Calculated properties

compound	space group	system	method	result
Zn4AuY	#216	-	r²SCAN	DOS within ~0.2 eV of E_F 0.487 states/eV per atom
Fe2MgSr3O9	#164	-4.5% (0001) biaxial strain, out-of-plane dimension fixed	r²SCAN	average nearest-neighbor distance 1.962 Å; minimum first-shell coordination distance d_min of Fe 1.761 Å; distance from iron to the furthest atom in its first coordination sphere 1.876 Å